First-principles data

r²SCAN+rVV10 gives a 3-atom Ni cluster on monolayer MoTe2 (remark: this method missed its lab check; reactions weren't searched for, so a lower one may exist) an energy of the surface-bond-breaking configuration relative to the lowest-energy intact configuration of -0.55 eV.